C-on-Si substitution near the SiO2/4H-SiC interface in polar-face model 3, SiC side of interface 2 between C-face 4H-SiC(000-1) and SiO2, depth 1.6 Å, site with bonds to 4 C by hybrid DFT (HSE06) (remark: one site in one model; a metastable level; this method missed its lab check) -> vertical +1 → 0 trap level referenced to the VBM of 4H-SiC 0.83 eV, E_relax after vertical transition (+1 → 0) 0.69 eV, mass-weighted distortion ΔQ (+1/0) 1.0 amu^½ Å